DFT results

Calculations on an intermediate minimum on the potential energy surface for the gas-phase ligand exchange MoF₅ + BH₃ → MoHF₄ + BH₂F (doublet, with both the old and the new bonds) with ωB97X-V yield a d(Mo–F) for the bond broken by the reaction of 2.05 Å, a Mo-F Mayer bond order (bond broken by the reaction) of 0.39, a d(B–H) for the bond broken by the reaction of 1.35 Å, a B-H Mayer bond order (bond broken by the reaction) of 0.52, a d(Mo–H) for the bond formed by the reaction of 1.90 Å and a Mayer bond order of the new Mo–H bond made by the reaction of 0.45.
Calculations on substitutional aluminum on the gallium site complexed with a zinc antisite on the gallium site (Al_Ga–Zn_Ga) in indium gallium zinc oxide (InGaZnO₄) (P2/m) (net charge -1, row-wise ordering of Ga and Zn atoms) with DFT (r2SCAN) (remark: such values missed their lab check) yield a defect-induced change in the 1s binding energy of one oxygen atom 1.2 Å from the center of the defect (initial-state model, relative to the perfect crystal) of -0.78 eV, a defect-induced change in the 1s binding energy of one oxygen atom 1.4 Å from the center of the defect (initial-state model, relative to the perfect crystal) of -1.12 eV, an initial-state O 1s core-level shift (CLS) in binding energy vs. pristine bulk, mean over 4 atoms 2.7 Å from the defect centre of -0.67 eV, a defect-induced change in the 1s binding energy of one oxygen atom 3.3 Å from the center of the defect (initial-state model, relative to the perfect crystal) of -0.60 eV and a defect-induced change in the 1s binding energy of one oxygen atom 3.4 Å from the center of the defect (initial-state model, relative to the perfect crystal) of -0.55 eV.
Calculations on a free-standing (010) film of 6 cation layers cut from monoclinic (P21/c) Hf0.5Zr0.5O2 (Hf and Zr in alternate planes, at -1.5% biaxial strain, bare) with r2SCAN+rVV10 (remark: this method missed its lab check) yield a cation layer 1–2 spacing change vs. bulk (layer 1 on the higher-E_vac side) of -7.8 %, a cation layer 2–3 spacing change vs. bulk (layer 1 on the higher-E_vac side) of 2.1 %, a cation layer 3–4 spacing change vs. bulk (layer 1 on the higher-E_vac side) of -0.6 %, a cation layer 4–5 spacing change vs. bulk (layer 1 on the higher-E_vac side) of 1.9 % and a cation layer 5–6 spacing change vs. bulk (layer 1 on the higher-E_vac side) of -7.6 %.
Calculations on the etch step (*Si)2(*SiF)Si• + CH3Cl(g) → (*Si)2(*SiF)SiCl + CH3(g) (the dangling bond taking Cl from CH3Cl) on Si(100)-(2×1), with one F on each dimer atom (1.18 nm² cell) with r2SCAN+rVV10 (remark: its k-points omit Γ, so the gap may be too wide) yield a computed band gap of the thin slab before the reaction step, including surface states of 1.09 eV, a computed E_g of the thin slab at the TS, surface states included of 0.74 eV and a computed electronic band gap of the thin slab model at the end of the step, including surface states, with any evolved gas removed of 1.44 eV.
With r2SCAN on r2SCAN+rVV10 geometries, we obtain for a C atom (in CO; bonded to O, and to 2 Ru of the surface) of reacted W(CO)6 (split into C4O4W (on Al and Ru) and 2 × CO (on Ru)) on clean RuAl(110) slab (adsorbate coverage of 1.00 per nm²) (remark: other products may be lower) a ground-state Bader charge of C of 0.63 e, a Bader charge on core-ionised C, counting the hole's positive charge of -0.02 e and an extra electrons in the adsorbate's Bader volumes with the core hole relative to the ground state (overestimate of charge transfer) of 1.11.
Calculations on substitutional cobalt on the zinc site (Co_Zn) in zinc monoxide (ZnO) (spin-3/2 defect with charge 0 in a roughly C_3v configuration) with DD-PBE0 on HSE06 geometries yield a N↑ − N↓ summed over all Co atoms of 2.72 electrons, a N↑ − N↓ summed over all O atoms of 0.26 electrons and a N↑ − N↓ summed over all Zn atoms of 0.02 electrons.
Calculations on a freestanding nanowire (growth direction [111], diameter 0.81 nm) of IrAl (Pm-3m) (wire stoichiometry Al₁₀Ir₁₀, 20 atoms in the 1D unit cell, temperature 300 K, axial current flow) with RPBE on rescaled r2SCAN geometries (remark: not checked against measurements) yield a G_ball (ΔE_F = -0.2 eV) of 4.01 G₀, a G_ball (ΔE_F = -0.1 eV) of 4.08 G₀, a G_ball (ΔE_F = +0.1 eV) of 3.40 G₀ and a G_ball (ΔE_F = +0.2 eV) of 1.73 G₀.
Calculations on the reaction [C6H6N]* + MoCl5 → Cl* + [C6H6N]MoCl4 at a full inhibitor layer of aniline (bound by aniline + OH* → C6H6N* + H2O; 2.7 per nm²), less one molecule per cell, on amorphous MoO₃ with an OH density of 4.1 nm⁻², as a model of native Mo oxide (1.46 nm² supercell) with optB88-vdW//r2SCAN+rVV10 (remark: not checked against measurements; a structure isn't fully relaxed; an inhibitor lifts off the surface, over an unknown barrier; from a constrained structure, not a true saddle; its electronic state is in doubt; one patch of a glass that a learned potential made) yield a transition-state level, with the zero of energy at the separated reactants of -0.79 eV and an energy barrier with respect to the adsorbed state of 1.11 eV.